Task: estimate the r2SCAN molecular dynamics result for the recoil ejection of GeCl from the surface of Ge(100)-(2×1), with one Cl on each dimer atom (kick along the outward normal to the group GeCl as a whole, which has 3 Ge-Ge bonds to the surface and whose Ge lies 2.03 Å below the highest atom, 1.28 nm² cell at 0 K, one trajectory after a recoil of 6.496 eV).
Answer: GeCl restoring force (t = 15.89 fs) 2.77 eV/Å, GeCl restoring force (t = 32.88 fs) 3.54 eV/Å, GeCl restoring force (t = 52.23 fs) 1.85 eV/Å, GeCl restoring force (t = 79.9 fs) 0.84 eV/Å, GeCl restoring force (t = 106.51 fs) 0.87 eV/Å and GeCl restoring force (t = 133.06 fs) 0.86 eV/Å